compound  symmetry  method  result
La2ZrIrAs2O2  P-4m2  r²SCAN  calculated fundamental gap including spin–orbit effects 0.00 eV
Sr2Zn7In  P-4m2  r²SCAN  unscreened plasma frequency 5.63 eV; RMS Fermi velocity 7.51 ×10⁵ m/s; λ × ρ<sub>0</sub> 12.2 ×10⁻¹⁶ Ω m²; min. plasma freq. 4.79 eV; maximum plasma frequency 6.01 eV; ρλ along the most favorable axis 10.4 ×10⁻¹⁶ Ω m²
Y<sub>2</sub>AuAl<sub>6</sub>Si<sub>4</sub>  R-3m  r²SCAN  σ<sub>abs</sub>/V for a small spherical nanoparticle in water at λ = 400–700 nm 12 μm²/μm³; σ<sub>abs</sub>/V for a small spherical nanoparticle in water at λ = 700–1350 nm 6.4 μm²/μm³
Na<sub>3</sub>HF<sub>2</sub>  Immm  r²SCAN  E_above_hull 6 meV per atom; cohesive energy per atom 3.28 eV per atom; density ρ 2.38 g/cm³
Mn<sub>2</sub>FeB<sub>2</sub>  P4/mbm  r²SCAN  imaginary dielectric function ε<sub>2</sub> (interband only) at 3 eV 13; imaginary dielectric function ε<sub>2</sub> (interband only) at 5 eV 8.5
Mg<sub>3</sub>Au<sub>2</sub>Zn<sub>2</sub>  Cmmm  r²SCAN  unscreened plasma frequency 7.22 eV; RMS Fermi velocity 11.1 ×10⁵ m/s; λ × ρ<sub>0</sub> 11.1 ×10⁻¹⁶ Ω m²; min. plasma freq. 5.98 eV; maximum plasma frequency 8.09 eV; ρλ along the most favorable axis 9.29 ×10⁻¹⁶ Ω m²
C18H10F8  P-1  r2SCAN+rVV10  electron mass in a direction 10° away from the perpendicular to the b–c plane 12 m_0; m<sub>e</sub>* at 2° from [011] 30 m_0
LiRa<sub>2</sub>RuO<sub>6</sub>  Fm-3m  r²SCAN  m(Ru) 0.56 μB
Ta<sub>3</sub>Ga<sub>7</sub>  C2/m  r²SCAN  lightness (L*) 78; color coordinate a* -1; CIE b* 1; chroma C* 1
Er<sub>5</sub>Pt<sub>2</sub>Bi  I4/mcm  r²SCAN  DOS at E<sub>F</sub> 0.73 per eV per atom
FeVCl<sub>6</sub>  C2/c  r2SCAN+U+rVV10  elastic constant C<sub>11</sub> 50.8 GPa; elastic constant C<sub>12</sub> 20.8 GPa; elastic constant C<sub>13</sub> 3.5 GPa; elastic constant C<sub>22</sub> 57.3 GPa; elastic constant C<sub>23</sub> 5.2 GPa; elastic constant C<sub>33</sub> 25.8 GPa
ThIr<sub>2</sub>Ge<sub>2</sub>  P4/nmm  r²SCAN  lightness (L*) 73; color coordinate a* 3; CIE b* -3; chroma C* 4